Calculated properties

r2SCAN, by a search for non-collinear orders predicts that Sc2Mn3Ir (C2/m, no. 12) has a net moment μ_net with unconstrained spin directions of 2.34 μB per formula unit. r2SCAN, by a search for non-collinear orders predicts that spinel MnSc2Se4 has a net moment μ_net with unconstrained spin directions of 0.00 μB per formula unit.